Calculated properties

| Crystal | Case | Theory | Remark | Result |
|---|---|---|---|---|
| low-density amorphous InGaZnO$_4$ (5.24 g/cm³) | O atom (of those within 4 Å) whose 1s level changes most at an O vacancy (charge +2) | r²SCAN with half a core hole | such values missed their lab check; a learned potential made the glass; some sites aren't minima in HSE06; most sites include a lasting rearrangement of the glass | O K-edge onset (σ = 0.25 Mb, 1 eV broadening, calibrated to expt. ZnO peak, avg. of 35 sites) 531.61 eV; O K-edge onset (σ = 0.25 Mb, 1 eV broadening, calibrated to expt. ZnO peak, min. of 35 sites) 530.55 eV; maximum O K-edge absorption onset over 35 sites (cross-section threshold 0.25 Mb, 1 eV broadening, calibrated to the measured ZnO peak) 532.56 eV; 1σ(E$_{onset}$) for O K-edge absorption over 35 sites 0.62 eV; onset energy of oxygen K-shell absorption (0.25 Mb crossing, 1 eV spectral broadening, calibrated with the measured ZnO peak, average of the 3 atoms with bonds to 1 Ga and 2 Zn) 531.68 eV; onset energy of oxygen K-shell absorption (0.25 Mb crossing, 1 eV spectral broadening, calibrated with the measured ZnO peak, average of the 3 atoms with bonds to 2 In and 1 Ga) 531.51 eV |
| amorphous multicomponent oxide with In, Ga and Zn cations in a mole ratio of 3:2:1 | O atom (neighbours Ga at 1.91 Å (which has 5 O), In at 2.08 Å (5 O), In at 2.12 Å (6 O)), no defects, quench #3, broadening = 1 eV, energy calibrated to expt. ZnO peak | r²SCAN with half a core hole | such values missed their lab check; a learned potential made the glass | O K-edge onset energy (σ = 0.25 Mb) 531.53 eV; O K-edge XAS intensity-weighted average energy (IWAE, 528–548 eV) 538.87 eV; E$_{peak}$ (O K-edge XAS, peak 1 of 3) 533.6 eV; energy of the 2nd of 3 peaks in the O K-edge XANES 537.4 eV; oxygen K-edge NEXAFS peak position (3rd peak out of 3) 540.7 eV |